DFT results

According to DFT (r2SCAN), a Zn atom (bonded to 4 O; 2.90 Å from the defect) at an O vacancy holding two H (charge +2; as one H on metal and a hydroxyl; the missing O was bonded to 4 Zn; nearest metals Zn at 1.7 Å, Zn at 2.0 Å, Zn at 2.2 Å, Zn at 2.6 Å and In at 3.1 Å) in amorphous In-Zn oxide (In:Zn = 1:5) (remark: not checked against measurements; a learned potential made the glass; includes a lasting rearrangement of the glass; without the cell's charged background, about 0.2 eV higher per unit of positive charge; with the core hole its sign may differ) has an initial-state contribution to the Zn 1s binding energy shift from the average over Zn atoms in the defect-free film of 0.56 eV and a Zn 1s binding energy shift without final-state effects, relative to the same atom in the absence of the defect of -0.01 eV.
According to DFT (r2SCAN), a Zn atom (bonded to 4 O; 3.38 Å from the defect) at an O vacancy with one H 3.2 Å away (charge -1; as H on metal; the missing O was bonded to 4 Zn; the metals nearest to the vacant site are Zn at 1.5 Å, Zn at 1.6 Å, Zn at 2.0 Å, Zn at 2.7 Å and Zn at 3.2 Å) in amorphous In-Zn oxide (In:Zn = 1:3) (remark: not checked against measurements; a learned potential made the glass; it may ionize in a larger cell; metals trap two of the electrons, and in HSE06 such forms are almost never as stable as charge +1; without the cell's charged background, about 0.2 eV higher per unit of positive charge; with the core hole its sign may differ) has an initial-state contribution to the Zn 1s binding energy shift from the average over Zn atoms in the defect-free film of 0.19 eV and a Zn 1s binding energy shift without final-state effects, relative to the same atom in the absence of the defect of -0.22 eV.
At the DFT (r2SCAN) level, a Zn atom (bonded to 4 O; 3.54 Å from the defect) at interstitial H (charge +1; as a hydroxyl; nearest metals Zn at 2.4 Å, Zn at 2.4 Å, Zn at 2.5 Å, Zn at 2.6 Å and In at 2.8 Å) in amorphous In-Zn-O with In:Zn = 1:2 (remark: not checked against measurements; a learned potential made the glass; without the cell's charged background, about 0.2 eV higher per unit of positive charge; with the core hole its sign may differ) shows an initial-state contribution to the Zn 1s binding energy shift from the average over Zn atoms in the defect-free film of 0.13 eV and a Zn 1s binding energy shift without final-state effects, relative to the same atom in the absence of the defect of 0.00 eV.
According to DFT (r2SCAN), a Zn atom (bonded to 4 O; 2.45 Å from the defect) at an O vacancy (charge +2; the missing O was bonded to 1 In, 1 Ga and 2 Zn; nearest metals Zn at 1.9 Å, Ga at 2.0 Å, Zn at 2.4 Å, In at 2.5 Å and Ga at 3.2 Å) in amorphous InGaZnO4 (remark: not checked against measurements; a learned potential made the glass; without the cell's charged background, about 0.2 eV higher per unit of positive charge; with the core hole its sign may differ) has an initial-state contribution to the Zn 1s binding energy shift from the average over Zn atoms in the defect-free film of 0.06 eV and a Zn 1s binding energy shift without final-state effects, relative to the same atom in the absence of the defect of -0.06 eV.
At the DFT (r2SCAN) level, a Zn atom (bonded to 4 O; 2.73 Å from the defect) at an O vacancy holding one H (charge -1; as H on metal; the missing O was bonded to 4 Zn; nearest metals Zn at 1.8 Å, Zn at 1.8 Å, Zn at 2.0 Å, Zn at 2.2 Å and Ga at 3.1 Å) in amorphous Ga-Zn-O with Ga:Zn = 1:2 (remark: not checked against measurements; a learned potential made the glass; it may ionize in a larger cell; metals trap two of the electrons, and in HSE06 such forms are almost never as stable as charge +1; without the cell's charged background, about 0.2 eV higher per unit of positive charge; with the core hole its sign may differ) shows an initial-state contribution to the Zn 1s binding energy shift from the average over Zn atoms in the defect-free film of 0.02 eV and a Zn 1s binding energy shift without final-state effects, relative to the same atom in the absence of the defect of -0.12 eV.
At the DFT (r2SCAN) level, a Zn atom (bonded to 4 O; 3.45 Å from the defect) at interstitial H (charge -1; as H on metal; nearest metals Zn at 1.7 Å, Zn at 1.7 Å, Zn at 2.2 Å, Zn at 2.8 Å and Zn at 3.4 Å) in amorphous Ga-Zn-O with Ga:Zn = 1:5 (remark: not checked against measurements; a learned potential made the glass; usually not the lowest form at this charge; without the cell's charged background, about 0.2 eV higher per unit of positive charge; with the core hole its sign may differ) shows an initial-state contribution to the Zn 1s binding energy shift from the average over Zn atoms in the defect-free film of -0.44 eV and a Zn 1s binding energy shift without final-state effects, relative to the same atom in the absence of the defect of -0.27 eV.
At the DFT (r2SCAN) level, a Zn atom (bonded to 5 O; 3.34 Å from the defect) at an O vacancy holding one H (charge +1; as H on metal; the missing O was bonded to 2 Ga and 1 Zn; nearest metals Ga at 1.8 Å, Ga at 1.9 Å, Zn at 2.2 Å, Ga at 2.9 Å and Zn at 3.4 Å) in amorphous mixed oxide of indium, gallium and zinc in the atomic proportions 1:3:2 (remark: not checked against measurements; a learned potential made the glass; without the cell's charged background, about 0.2 eV higher per unit of positive charge; with the core hole its sign may differ) shows an initial-state contribution to the Zn 1s binding energy shift from the average over Zn atoms in the defect-free film of -0.06 eV and a Zn 1s binding energy shift without final-state effects, relative to the same atom in the absence of the defect of -0.20 eV.
At the DFT (r2SCAN) level, a Zn atom (bonded to 4 O; 3.20 Å from the defect) at interstitial H (charge +1; as a hydroxyl; nearest metals Zn at 2.3 Å, Ga at 2.6 Å, Ga at 2.7 Å, In at 2.9 Å and Zn at 2.9 Å) in amorphous mixed oxide of indium, gallium and zinc in the atomic proportions 1:1:4 (remark: not checked against measurements; a learned potential made the glass; without the cell's charged background, about 0.2 eV higher per unit of positive charge; with the core hole its sign may differ) shows an initial-state contribution to the Zn 1s binding energy shift from the average over Zn atoms in the defect-free film of 0.45 eV and a Zn 1s binding energy shift without final-state effects, relative to the same atom in the absence of the defect of 0.07 eV.
According to DFT (r2SCAN), a Zn atom (bonded to 4 O; 3.24 Å from the defect) at an O vacancy holding one H (charge +1; as H on metal; the missing O was bonded to 3 Ga; nearest metals Ga at 1.6 Å, Ga at 2.2 Å, Ga at 2.7 Å, Zn at 3.2 Å and Ga at 3.5 Å) in amorphous Ga-Zn-O with Ga:Zn = 2:1 (remark: not checked against measurements; a learned potential made the glass; without the cell's charged background, about 0.2 eV higher per unit of positive charge; with the core hole its sign may differ) has an initial-state contribution to the Zn 1s binding energy shift from the average over Zn atoms in the defect-free film of -0.29 eV and a Zn 1s binding energy shift without final-state effects, relative to the same atom in the absence of the defect of -0.05 eV.
According to DFT (r2SCAN), a Zn atom (bonded to 4 O; 2.63 Å from the defect) at interstitial H (charge -1; as a hydroxyl; nearest metals Zn at 2.5 Å, Zn at 2.6 Å, Zn at 2.6 Å, Ga at 2.7 Å and In at 2.7 Å) in amorphous mixed oxide of indium, gallium and zinc in the atomic proportions 2:1:3 (remark: not checked against measurements; a learned potential made the glass; it may ionize in a larger cell; metals trap two of the electrons, and in HSE06 such forms are almost never as stable as charge +1; without the cell's charged background, about 0.2 eV higher per unit of positive charge; with the core hole its sign may differ) has an initial-state contribution to the Zn 1s binding energy shift from the average over Zn atoms in the defect-free film of 0.01 eV and a Zn 1s binding energy shift without final-state effects, relative to the same atom in the absence of the defect of 0.12 eV.
At the DFT (r2SCAN) level, a Zn atom (bonded to 4 O; 3.49 Å from the defect) at an O vacancy (charge +2; the missing O was bonded to 1 Ga and 3 Zn; nearest metals Ga at 2.2 Å, Zn at 2.7 Å, Zn at 2.8 Å, Zn at 2.8 Å and Zn at 3.1 Å) in amorphous Ga-Zn-O with Ga:Zn = 1:1 (remark: not checked against measurements; a learned potential made the glass; includes a lasting rearrangement of the glass; without the cell's charged background, about 0.2 eV higher per unit of positive charge; with the core hole its sign may differ) shows an initial-state contribution to the Zn 1s binding energy shift from the average over Zn atoms in the defect-free film of -0.18 eV and a Zn 1s binding energy shift without final-state effects, relative to the same atom in the absence of the defect of 0.43 eV.
According to DFT (r2SCAN), a Zn atom (bonded to 4 O; 3.46 Å from the defect) at an O vacancy (charge 0; the missing O was bonded to 1 In, 1 Ga and 2 Zn; nearest metals In at 1.6 Å, Ga at 1.9 Å, Zn at 2.1 Å, Zn at 2.1 Å and Zn at 3.5 Å) in amorphous mixed oxide of indium, gallium and zinc in the atomic proportions 1:3:6 (remark: not checked against measurements; a learned potential made the glass; with the core hole its sign may differ) has an initial-state contribution to the Zn 1s binding energy shift from the average over Zn atoms in the defect-free film of -0.09 eV and a Zn 1s binding energy shift without final-state effects, relative to the same atom in the absence of the defect of -0.09 eV.
At the DFT (r2SCAN) level, a Zn atom (bonded to 4 O; 3.57 Å from the defect) at interstitial H (charge -1; as a hydroxyl; nearest metals Zn at 2.4 Å, Zn at 2.5 Å, Zn at 2.5 Å, Zn at 2.6 Å and In at 3.0 Å) in amorphous In-Zn-O with In:Zn = 2:1 (remark: not checked against measurements; a learned potential made the glass; it may ionize in a larger cell; metals trap two of the electrons, and in HSE06 such forms are almost never as stable as charge +1; without the cell's charged background, about 0.2 eV higher per unit of positive charge; with the core hole its sign may differ) shows an initial-state contribution to the Zn 1s binding energy shift from the average over Zn atoms in the defect-free film of -0.07 eV and a Zn 1s binding energy shift without final-state effects, relative to the same atom in the absence of the defect of -0.07 eV.
According to DFT (r2SCAN), a Zn atom (neighbours O at 1.91, 1.96, 2.02 and 2.05 Å; nearest metal Ga at 2.72 Å) in amorphous Ga-Zn oxide (Ga:Zn = 5:1) (defect-free, quenched sample 6) (remark: not checked against measurements; a learned potential made the glass) has an initial-state contribution to the Zn 1s binding energy shift from the average over Zn atoms in the defect-free film of 0.07 eV.
According to DFT (r2SCAN), a Zn atom (bonded to 4 O; to 5 O without the defect; 2.09 Å from the defect) at an O vacancy (charge 0; the missing O was bonded to 3 In and 1 Zn; nearest metals In at 2.1 Å, Zn at 2.1 Å, In at 2.1 Å, In at 2.4 Å and In at 3.8 Å) in amorphous In-Zn-O with In:Zn = 5:1 (remark: not checked against measurements; a learned potential made the glass; it may ionize in a larger cell; with the core hole its sign may differ) has an initial-state contribution to the Zn 1s binding energy shift from the average over Zn atoms in the defect-free film of 0.72 eV and a Zn 1s binding energy shift without final-state effects, relative to the same atom in the absence of the defect of 0.42 eV.